Ca2ThF6 [P63/mmc], (11-23) surface
functional: r2SCAN+rVV10
remark: may be polar
surface formation energy: 0.75 J/m^2

monoclinic HfSc₂O₅ [No. 15], (10-1) surface plane
functional: DFT-r2SCAN
remark: may be polar
surface formation energy: 2.03 J/m^2

monoclinic Al₄ScRbCTeSe₅ [No. 8], (111) surface plane
functional: r2SCAN+rVV10
surface formation energy: 0.77 J/m^2

trigonal ordered Ge₀.₃₇₅Si₀.₆₂₅ [No. 164], (01-11) surface plane
functional: r2SCAN+rVV10
surface formation energy: 1.36 J/m^2

trigonal BeNi₂Co₃Ge₃ [No. 156], (01-11) surface plane
functional: DFT-r2SCAN
surface formation energy: 1.31 J/m^2

hexagonal Zn₂Cu₃RhCa₆As₆ [No. 189], (11-21) surface plane
functional: DFT-r2SCAN
surface formation energy: 0.96 J/m^2

Ca3(PO4)2 [R-3m], (10-11) surface
functional: DFT-r2SCAN
surface formation energy: 0.88 J/m^2

monoclinic Al₃Li₃SiTe₄Se₄ [No. 3], (110) surface plane
functional: r2SCAN+rVV10
surface formation energy: 0.52 J/m^2

rhombohedral Mg₇Y₂ [No. 160], (10-11) surface plane
functional: DFT-r2SCAN
surface formation energy: 0.70 J/m^2

orthorhombic SbSBr (antimony sulfobromide) [No. 62], (103) surface plane
functional: r2SCAN+rVV10
surface formation energy: 0.27 J/m^2

tetragonal Pa₃LaC₄ [No. 123], (001) surface plane
functional: r2SCAN+rVV10
surface formation energy: 0.81 J/m^2

orthorhombic SnYGe [No. 63], (151) surface plane
functional: DFT-r2SCAN
surface formation energy: 0.89 J/m^2

W3Al [P4/mmm], (103) surface
functional: DFT-r2SCAN
surface formation energy: 2.79 J/m^2

orthorhombic TiLaN₂ [No. 59], (001) surface plane
functional: DFT-r2SCAN
surface formation energy: 1.20 J/m^2

monoclinic GaSr₄NaAs₂Te₃ [No. 14], (12-3) surface plane
functional: DFT-r2SCAN
surface formation energy: 0.33 J/m^2

AgCN [R3m], (11-20) surface
functional: r2SCAN+rVV10
surface formation energy: 0.18 J/m^2